Calculated properties

Y$_{4}$CoPd (space group C2/c, #15) by MACE-MPA-0 (machine-learned potential) → formation energy -0.36 eV per atom
MgHf$_{5}$Ir$_{6}$ (space group Immm, #71) by DFT-HSE06 (remark: doubtful: it includes the strain energy of another functional's geometry) → formation energy -1.01 eV per atom
Ti$_{2}$Fe$_{3}$As$_{2}$ (space group R3m, #160) by DFT-r2SCAN → formation energy -0.39 eV per atom
SrMg$_{2}$Y (space group P4/mmm, #123) by MACE-MPA-0 (machine-learned potential) → formation energy -0.05 eV per atom
Sr$_{3}$Ca$_{4}$ (space group I4/mmm, #139) by SCAN+rVV10 (remark: doubtful: it includes the strain energy of another functional's geometry) → formation energy 0.03 eV per atom
SrPd$_{2}$As$_{2}$P$_{2}$ (space group Immm, #71) by DFT-r2SCAN → formation energy -0.58 eV per atom
RbTlIn$_{2}$I$_{4}$ (space group P2/m, #10) by mBEEF → formation energy -0.93 eV per atom
ZrTi$_{4}$Pt (space group Cmmm, #65) by MS-B86bl (remark: doubtful: it includes the strain energy of another functional's geometry) → formation energy -0.36 eV per atom
ordered PtS$_{0.5}$SeTe$_{0.5}$ (space group Cm, #8) by r2SCAN+D3(BJ) → formation energy -0.43 eV per atom
Fe$_{5}$Rh$_{3}$ (space group Im$\bar{3}$m, #229) by DFT-r2SCAN → formation energy -0.21 eV per atom
Ba3Mg2Cd2Au4 (space group Imm2) by DFT-r2SCAN → formation energy -0.62 eV per atom
Cu$_{3}$In (space group I4/mmm, #139) by DFT-PBEsol → formation energy 0.02 eV per atom